Simulation summary

Q: What does DFT-LDA give for a zirconium-on-niobium substitution in Ba3SrNb2O9 (#164) (1 out of 4)?
A: The net magnetic moment of the simulation cell (spin only) is 0.981 μB and the largest local spin magnetic moment μ_spin is 0.276 μB.

Task: estimate the GGA-PBEsol result for a manganese-on-copper substitution in chalcopyrite CuBS2 (1 out of 8).
Answer: net magnetic moment of the simulation cell (spin only) 4 μB and largest local spin magnetic moment μ_spin 3.313 μB

Q: What does GGA-PBEsol give for a lead-on-zinc substitution in chalcopyrite-type zinc tin antimonide (1 out of 10) (remark: doubtful)?
A: The net magnetic moment of the simulation cell (spin only) is 0.434 μB and the largest local spin magnetic moment μ_spin is 0.032 μB.

Task: estimate the GGA-PBEsol result for a neutral Br vacancy in RbGeSbBr6 (P312) (27-atom cell).
Answer: net magnetic moment of the simulation cell (spin only) 1 μB and largest local spin magnetic moment μ_spin 0.317 μB